Computed values

| crystal | symmetry | case | theory | remark | substitution energy E_sub [eV] |
|---|---|---|---|---|---|
| Ba2Au4Ga3Sb | C222, No. 21 | Ca_{Ba}, 1 of 6 replaced | r2SCAN meta-GGA | - | 0.45 |
| HgZnSe2 | P3m1, No. 156 | Cd_{Zn} (site 4 of 4), 1 of 12 replaced | DFT (PBEsol) | - | 0.09 |
| magnesium heptaboride (MgB7) | C2/m, No. 12 | Sb_{Mg} (12-fold site), 1 of 8 replaced | rMS-RPBEl | doubtful: it includes the strain energy of another functional's geometry | 6.46 |
| CdHg2S3 | Cc | Br substituting for S (site 3 of 3), 1 in 18 | HSE06 hybrid DFT | doubtful: it includes the strain energy of another functional's geometry | 0.18 |
| BaZrAs2O8 | P-3 | Sb substituting for As, 1 in 6 | r²SCAN+D3(BJ) | - | 1.20 |
| dimolybdenum carbide (Mo2C) | P-31m, No. 162 | Re_{Mo}, 1 of 18 replaced | DFT (PBEsol) | - | 0.52 |
| SrHfB2C2 | P-3m1, No. 164 | P_{C}, 1 of 8 replaced | DFT-LDA | doubtful: it includes the strain energy of another functional's geometry | 0.76 |
| Nb3Ir | Pm-3n | Cu substituting for Nb, 1 in 24 | PET-MAD-S 1.6 (machine-learned potential) | - | 1.05 |
| Chevrel-phase SrMo6Se8 | - | Cr_{Mo}, 1 of 12 replaced | SevenNet-l3i5 (machine-learned potential) | - | 0.37 |
| WPt6Cu | P4/mmm, No. 123 | Pd_{Pt} (next to 4 Cu and 8 Pt), 1 of 24 replaced | r2SCAN meta-GGA | - | 0.03 |
| HfZr3Sb2As2 | P3m1, No. 156 | Zn_{As} (next to 6 Zr), 1 of 8 replaced | DFT (PBEsol) | - | 2.76 |
| SrMg2CrN4 | Pmn21, No. 31 | S_{N} (site 1 of 3), 1 of 16 replaced | DFT (PBEsol) | - | -0.28 |
| Ta3CN2 | P-6m2, No. 187 | Si_{C}, 1 of 8 replaced | DFT (PBEsol) | - | 3.58 |
| SrPt3P | C2/m, No. 12 | Ba_{Sr}, 1 of 6 replaced | DFT (PBEsol) | - | 0.35 |
| Ba2PtCuSb2 | P-6m2, No. 187 | Sn_{Sb} (next to 3 Pt), 1 of 8 replaced | r²SCAN+rVV10+SOC | - | 0.82 |
| TaMo4S6Se4 | Cm, No. 8 | Bi_{Se} (site 2 of 4), 1 of 8 replaced | rVV10 | - | 1.95 |
| AgAl3As2Te2 | P-4m2, No. 115 | I_{Te}, 1 of 8 replaced | vdW-DF2 | doubtful: it includes the strain energy of another functional's geometry | 0.81 |
| bismuth tetroxide (BiO2) | C2/c, No. 15 | Zr_{Bi} (6-fold site), 1 of 12 replaced | PET-MAD-S 1.6 (machine-learned potential) | - | -6.85 |
| MoPt2Si3 | Pmc21, No. 26 | Co_{Pt} (10-fold site), 1 of 8 replaced | r2SCAN meta-GGA | - | 0.78 |
| tetradymite-type Sb2SeTe2 | R-3m | Ge substituting for Te, 1 in 14 | LAK | doubtful: it includes the strain energy of another functional's geometry | 1.62 |
| CoCuIn2 | P4/mmm, No. 123 | Au_{Cu}, 1 of 8 replaced | MACE-MPA-0 (machine-learned potential) | - | -0.13 |
| scandium(III) telluride (Sc2Te3) | P-1, No. 2 | Y_{Sc} (site 2 of 5), 1 of 16 replaced | PET-OMAD-S (machine-learned potential) | - | -0.34 |
| Y2IrSi2 | C2/m | Ag substituting for Ir, 1 in 6 | DFT-LDA | doubtful: it includes the strain energy of another functional's geometry | 1.76 |
| full-Heusler HfNi2Sn | - | W_{Hf}, 1 of 8 replaced | DFT (PBEsol) | doubtful | 2.63 |